compound, symmetry, functional, formation energy [eV per atom]
rubidium gold fluoride Rb₂AuF, I4/mcm, r2SCAN+rVV10, -1.50
thorium beryllium boride ThBe₂B₆, Immm, r²SCAN, -0.22
NaTeOF5, P1, r²SCAN, -2.19
sodium niobium oxide NaNb₃O₄, P4̄m2, r²SCAN, -1.77